## cubic NiSi₂ (space group Fm3̄m, cubic), randomly distributed substitutional B on Si sites, defect-to-lattice-site ratio 12.1:100, corresponding to 18% of the silicon positions
r2SCAN on PBEsol geometries results
Fermi-level DOS per atom: 0.17 states/(eV atom)

## Mo (space group Im-3m), free-standing 1.34 nm thick (110) film, 6 atomic layers
RPBE on rescaled r2SCAN geometries results
Fermi-level DOS per atom: 0.792 states/(eV atom)